Simulation summary

Within r2SCAN+rVV10, orthorhombic V2O5 (space group Pmna) is found to have a total magnetic moment per atom of 0.00 μ_B/atom.

Within HSE06+D3, triclinic Zr3Po3Cl14 (space group P-1) is found to have a total magnetic moment per atom of 0.00 μ_B/atom.

Within r2SCAN+rVV10, HfZrGeBr2 (space group P3m1) is found to have a total magnetic moment per atom of 0.00 μ_B/atom.

trigonal KLiSO4 was studied in r2SCAN, where its total magnetic moment per atom equals 0.00 μ_B/atom.

tetragonal RbIr2P2 (space group I4/mmm) was studied in r2SCAN, where its total magnetic moment per atom equals 0.00 μ_B/atom.

Within PBEsol, wolframite-type ScTaO4 is found to have a total magnetic moment per atom of 0.00 μ_B/atom.

NaSbP2S6 (space group P21) was studied in r2SCAN+rVV10, where its total magnetic moment per atom equals 0.00 μ_B/atom.

tetragonal K2Pt2B (space group I4cm) was studied in r2SCAN, where its total magnetic moment per atom equals 0.00 μ_B/atom.

Within HSE06, rhombohedral LaSnSbO6 (space group R3) is found to have a total magnetic moment per atom of 0.00 μ_B/atom.

tetragonal CaYPd4Au2 (space group P4/mmm) was studied in r2SCAN, where its total magnetic moment per atom equals 0.00 μ_B/atom.

hexagonal K6MgO4 (space group P63mc) was studied in r2SCAN, where its total magnetic moment per atom equals 0.00 μ_B/atom.

Within r2SCAN, tetragonal MgAgGe (space group P4/nmm) is found to have a total magnetic moment per atom of 0.00 μ_B/atom.

cubic NaBa4B3P6 (space group Im-3m) was studied in r2SCAN, where its total magnetic moment per atom equals 0.00 μ_B/atom.

tetragonal Cs3NbF8 (space group I-42m) was studied in r2SCAN, where its total magnetic moment per atom equals 0.00 μ_B/atom.

Within r2SCAN, LaAgO2 (space group I41/amd) is found to have a total magnetic moment per atom of 0.00 μ_B/atom.

Within HSE06, tetragonal LiScO2 (space group I41/amd) is found to have a total magnetic moment per atom of 0.00 μ_B/atom.

Within r2SCAN+rVV10, orthorhombic SrNi2Si (space group Pmmn) is found to have a total magnetic moment per atom of 0.00 μ_B/atom.

Within r2SCAN, Ba3Zn2As4 (space group C2/m) is found to have a total magnetic moment per atom of 0.00 μ_B/atom.

Within r2SCAN, orthorhombic CaZnGa (space group Imm2) is found to have a total magnetic moment per atom of 0.00 μ_B/atom.

Within r2SCAN, trigonal LaBiO2S (space group P3m1) is found to have a total magnetic moment per atom of 0.00 μ_B/atom.

Within r2SCAN, V3Sn (space group Pm-3n) is found to have a total magnetic moment per atom of 0.00 μ_B/atom.

Within PBEsol, trigonal Nb4N3 (space group P-3m1) is found to have a total magnetic moment per atom of 0.00 μ_B/atom.

Within r2SCAN, hexagonal LiGaSn (space group P-6m2) is found to have a total magnetic moment per atom of 0.00 μ_B/atom.

monoclinic AlVBPO8 (space group P2) was studied in r2SCAN, where its total magnetic moment per atom equals 0.00 μ_B/atom.

monoclinic TlNbO4 (space group P2/c) was studied in HSE06, where its total magnetic moment per atom equals 0.00 μ_B/atom.

Within r2SCAN, monoclinic Li3ZnSbO5 (space group Cm) is found to have a total magnetic moment per atom of 0.00 μ_B/atom.

hexagonal Cs2Pt (space group P63/mmc) was studied in r2SCAN+rVV10, where its total magnetic moment per atom equals 0.00 μ_B/atom.

Within r2SCAN+rVV10, trigonal MnSbTe2I (space group P3m1) is found to have a total magnetic moment per atom of 0.00 μ_B/atom.

Within HSE06, La3MgO4N (space group P4/mmm) is found to have a total magnetic moment per atom of 0.00 μ_B/atom.

Within r2SCAN, B19′ ZrCu is found to have a total magnetic moment per atom of 0.00 μ_B/atom.

Within PBE, hexagonal ThPt2 (space group P6/mmm) is found to have a total magnetic moment per atom of 0.00 μ_B/atom.

hexagonal MgAuGa (space group P-62m) was studied in PBEsol, where its total magnetic moment per atom equals 0.00 μ_B/atom.